PBEsol predicts that Nb3Sn in Pm-3n (on the lattice of Nb3Ge) has a mean distance to the nearest neighbour of 2.627 Å and a mean distance from the Sn site to its 12 nearest neighbours of 2.853 Å.

PBEsol gives Mg2Pb in Fm-3m (+2% uniaxial strain along [110], other dimensions held) a mean distance to the nearest neighbour of 2.965 Å, a shortest distance from Mg to its first shell of neighbours of 2.965 Å and a longest distance from Mg to its first shell of neighbours of 2.989 Å.

PBEsol predicts that Li2TaSbO6 in R3, rhombohedral (shear strain of +3% between the [0001] and [11-20] directions) has a mean distance to the nearest neighbour of 1.964 Å, a shortest distance from Li to its first shell of neighbours of 1.970 Å and a longest distance from Li to its first shell of neighbours of 2.022 Å.

PBE predicts that Zn2SSe in P3m1, trigonal (+2% biaxial strain in (0001), no Poisson relaxation) has a mean distance to the nearest neighbour of 2.416 Å, a shortest distance from Zn to its first shell of neighbours of 2.377 Å and a longest distance from Zn to its first shell of neighbours of 2.505 Å.

PBE gives β1-NiZn (-2.4% biaxial strain in (001), no Poisson relaxation) a mean distance to the nearest neighbour of 2.491 Å, a shortest distance from Zn to its first shell of neighbours of 2.491 Å and a longest distance from Zn to its first shell of neighbours of 2.651 Å.

PBE predicts that a two-dimensional structure of SbP (both in-plane lattice constants changed by +4.5%) has a mean distance to the nearest neighbour of 2.497 Å, a height between the outermost atoms of 2.386 Å, a shortest distance from Sb to its first shell of neighbours of 2.590 Å and a longest distance from Sb to its first shell of neighbours of 2.854 Å.

rev-vdW-DF2 gives WMo3Se8 in P-6m2 (on the lattice of WMo3S8) a mean distance to the nearest neighbour of 2.505 Å and a mean distance from the Se site to its 3 nearest neighbours of 2.505 Å.

PBEsol gives Ti3PtSi4 in Pm, monoclinic (+2% biaxial strain in (001), no Poisson relaxation) a mean distance to the nearest neighbour of 2.504 Å, a shortest distance from Si to its first shell of neighbours of 2.467 Å and a longest distance from Si to its first shell of neighbours of 2.787 Å.

PBEsol gives Fe2CoPt5 in P4/mmm, tetragonal (cell parameters taken from Fe2CoNi5) a mean distance to the nearest neighbour of 2.428 Å and a mean distance from the Pt site to its 12 nearest neighbours of 2.469 Å.

rVV10 gives a two-dimensional structure of SnBi2Se2Te2 a mean distance to the nearest neighbour of 3.023 Å, a height between the outermost atoms of 11.39 Å, a lattice constant a of 4.324 Å and a mean distance from the Bi site to its 6 nearest neighbours of 3.114 Å.

PBE predicts that MnFe3Co2Ni2 in Fmmm (+2% biaxial strain in the (001) plane, other dimensions held) has a mean distance to the nearest neighbour of 2.510 Å, a shortest distance from Ni to its first shell of neighbours of 2.510 Å and a longest distance from Ni to its first shell of neighbours of 3.144 Å.

PBEsol gives Ba2ZrTiO6 in P4/mmm (+2% biaxial strain in the (100) plane, other dimensions held) a mean distance to the nearest neighbour of 2.199 Å, a shortest distance from Ba to its first shell of neighbours of 2.878 Å and a longest distance from Ba to its first shell of neighbours of 2.937 Å.